At the ωB97M-V//r2SCAN+rVV10 with a CCSD(T) cluster correction level, the reaction PH3(g) + H* → PH2* + H2(g) (exchange with a surface group; the two bonds swap partners) at a surface Ge atom on H-terminated Ge(110) (1.36 nm² cell) (remark: not checked against measurements) shows a binding energy before reaction (negative if bound) of -0.17 eV, an energy change on going from the separated reactants to the separated products of -0.28 eV, a reaction energy ΔE, separated reactants → adsorbed products (before desorption) of -0.33 eV and an energy required to desorb the gaseous product of 0.05 eV.
According to transition-state theory on r2SCAN+rVV10, the reaction HfCp(NMe2)3 → C11H22HfN3* + H* (by C-H scission; HfCp(NMe2)3 = (cyclopentadienyl)tris(dimethylamido)hafnium) at a full inhibitor layer of octylphosphonic acid (bound by OctPO3H2 → PC8H18O3* + ½ H2; 5.4 per nm²), less one molecule per cell, on bare tungsten(110) (1.48 nm² cell, gas at 10 Pa) (remark: not checked against measurements; a surface atom is drawn up, over an unknown barrier; from a constrained structure, not a true saddle; the final products' energy is unknown; the reference layer relaxed to a lower form; with estimated vibrations) has a common logarithm of the net per-site reaction rate in s⁻¹ at 150 °C, competition from other reactions ignored of -100.4, a common logarithm of the net per-site reaction rate in s⁻¹ at 250 °C, competition from other reactions ignored of -82.6 and a common logarithm of the net per-site reaction rate in s⁻¹ at 350 °C, competition from other reactions ignored of -70.4.
At the HSE06 on r2SCAN+rVV10 geometries level, defect pyrochlore CaHfO3 (stress-free, space group P1) (remark: not checked against measurements; the defect-pyrochlore cell is probably only metastable; the defect-pyrochlore cell is partly reconstructed; the defect-pyrochlore cell's phonons weren't tested) shows a calculated VBM–CBM gap of 4.78 eV.
At the r2SCAN with HSE06 band edges + a hydrogenic model with r2SCAN's band mass level, substitutional phosphorus on the silicon site (P_Si) in FeSi-type ruthenium monosilicide (remark: an unsure finite-size correction; spin-orbit coupling matters here, and is left out; a level near a band edge may be too shallow; this method missed its lab check) shows an ε(+/0) − Ev of 0.73 eV and an Ec − ε(+/0) of 0.01 eV.
According to PBEsol, the band of the Si-N stretch of N bonded to Hf and two Si (mixed with the Hf-N stretch of N bonded to Hf and two Si; skeletal bend at Si bonded to four N; one mode per cell) at the reacting site after the step Hf(NEtMe)4 → Hf(NEtMe)3* + NEtMe* on bare β-Si3N4(0001) (1.5 nm² cell) (remark: not checked against measurements; the product may have lower forms; less sure, as it couples to atoms that were held; rough, from few k-points) has an infrared intensity per cell, sum of the two in-plane polarizations of 570 km/mol.
At the r²SCAN level, an O atom (bonded to 1 In, 1 Ga and 1 Zn; 3.00 Å from the defect) at an O vacancy holding one H (charge +1; as H on metal; the missing O was bonded to 2 In and 1 Ga; nearest metals Ga at 1.5 Å, In at 2.2 Å, In at 2.7 Å, Ga at 3.5 Å and Ga at 3.6 Å) in amorphous InGaZnO4 (cooled at 270 K/ps) (remark: not checked against measurements; a learned potential made the glass; without the cell's charged background, about 0.2 eV higher per unit of positive charge; with the core hole its sign may differ) shows an O 1s binding energy shift in the initial-state approximation, relative to the O mean in the pristine film of 0.56 eV and an initial-state O 1s core-level binding energy shift relative to the same atom in the defect-free structure of 0.37 eV.
At the r2SCAN+rVV10 on r2SCAN geometries level, an Na atom dissolved interstitially in amorphous In2O3 (charge +1, mean over cells) (remark: not checked against measurements; a learned potential made the glass) shows an activation barrier for moving 10 Å from the ground-state site of 2.13 eV.
At the ωB97M-V//ωB97X-D3(BJ) level, the ionizing collision of an electron with a free HOBr molecule producing OH + Br⁺ + 2e (remark: not checked against measurements) shows a thermochemical threshold Eth(0 K) of 13.74 eV.
At the RPBE ΔSCF on r2SCAN+rVV10 geometries level, a C atom (bonded to 3 H and C) of intact adsorbed SiMe3(OEt) on bare Ru(0001) (coverage 0.99 per nm²) (remark: not checked against measurements; at best metastable, as a reacted form is lower) shows a core-level C 1s binding-energy shift (relative to C bonded to 3 H and C in gaseous SiMe3(OEt), after adding the adsorbate-free surface's work function) of -0.86 eV.
According to r²SCAN, a free-standing (100) slab, 1.46 nm thick, of PtAl (P2_13, No. 198) (12 atomic layers, both faces Al/Pt-terminated and cut 0.92 Å above the next Al/Pt layer, 300 K, current along the less conductive in-plane <100> axis) (remark: not checked against measurements) has a ballistic electrical conductance per unit transverse length of 4.60 G₀/nm, a ballistic conductance per unit cross-sectional area of 0.243 ×10¹⁵ S/m², a ballistic conductance per unit area normalised by its bulk value of 1.20 and a σ/σ_bulk (same constant τ) of 1.22.
At the PBEsol at r2SCAN's lattice level, an oxygen vacancy neighboring a hydrogen interstitial defect (V_O–H_i) in monoclinic zirconia (charge 0, at a 3-fold site of O, C1 symmetry) (remark: the H fills the vacancy) shows an average distance between the defect H atom and 3 neighboring Zr atoms of 2.148 angstrom.
According to LAK on r2SCAN geometries, an O atom (bonded to 1 In and 3 Zn; 2.86 Å from the defect) at interstitial H (charge +1; as a hydroxyl; nearest metals Zn at 2.4 Å, Zn at 2.6 Å, Zn at 2.6 Å, Zn at 2.6 Å and Zn at 2.7 Å) in amorphous In-Zn oxide (In:Zn = 1:2) (remark: such values missed their lab check; a learned potential made the glass; the structure isn't a minimum in HSE06) has a C_Q(¹⁷O) of -1.97 MHz.